{"formula": "AuSO₄ (gold(II) sulfate)", "sg": "I4̄", "xc": "BLYP", "remark": "doubtful: the average over energy may be far from the value at the Fermi level itself, and can even change the other way", "average DOS within approximately ±0.4 eV of the Fermi level [states/eV per atom]": 0.414}
{"formula": "intermetallic IrAl₃", "sg": "P6₃/mmc", "case": "Pb(Al) (3-fold site), with 16.7% lead", "xc": "HISS", "average DOS within approximately ±0.4 eV of the Fermi level [states/eV per atom]": 0.238}
{"formula": "Rh4Ge3Si", "sg": "Pm", "case": "Pb substituting for Ge (site 3 of 3), 1 in 12", "xc": "r2SCAN meta-GGA", "substitution energy [eV]": 1.24}
{"formula": "strontium copper germanide (SrCu₃Ge₂)", "sg": "P6₃/mmc", "case": "neutral Srᵢ, 36-site supercell, all Δμ = 0 relative to the elemental phases", "xc": "HSE06 hybrid DFT", "remark": "doubtful: it includes the strain energy of another functional's geometry", "formation enthalpy [eV]": 2.66}
{"formula": "TiMo2Se6", "sg": "P3m1", "case": "neutral Se vacancy (site 3 of 6), 36-atom cell, from the pure elements", "xc": "r²SCAN+rVV10", "formation enthalpy [eV]": 3.43}
{"formula": "Sc4Zn3Al", "sg": "R-3m", "xc": "HSE03", "average DOS within approximately ±0.4 eV of the Fermi level [states/eV per atom]": 0.553}
{"formula": "intermetallic TiRhPdCu", "sg": "Pmmm", "case": "Zr(Ti), substituted fraction x = 1/8", "xc": "MACE-MPA-0 (machine-learned potential)", "substitution energy [eV]": -0.16}
{"formula": "HfTi2VO8", "sg": "Immm", "xc": "HISS", "calculated band gap Eg [eV]": 3.40}